Simulation summary

crystal & space group & theory & remark & n type limit below conduction band [eV] \\
\hline
La$_{3}$AgSiS$_{7}$ & P6$_{3}$ & r²SCAN with HSE06 band edges & only lower bounds & 0.89 \\
Sb$_{2}$Te$_{3}$ & C2/m & r²SCAN+rVV10 with HSE06 band edges & - & 0.14 \\
LaInGeS4 & P21 & r²SCAN+rVV10 with HSE06 band edges & - & 1.63 \\
SrSi$_{7}$N$_{10}$ & Pc & r²SCAN with HSE06 band edges & - & 1.01 \\
SiS2-type BeCl$_{2}$ & - & r²SCAN+rVV10 with HSE06 band edges & only lower bounds & 1.73 \\
BaCa$_{2}$Si$_{3}$O$_{9}$ & P-1 & r²SCAN with HSE06 band edges & only lower bounds & 1.02 \\
CaMgP$_{2}$O$_{7}$ & P-1 & r²SCAN with HSE06 band edges & only lower bounds & 2.31 \\
C$_{18}$H$_{12}$Lu$_{2}$O$_{14}$ & P-1 & r²SCAN+rVV10 with HSE06 band edges & only lower bounds & 0.25 \\